Simulation summary

compound & space group & method & near-Fermi-level density of states (DOS, window half-width ≈ 0.2 eV) [states/eV per atom] \\
\hline
Ta3C2 & R-3c & r2SCAN meta-GGA & 0.448 \\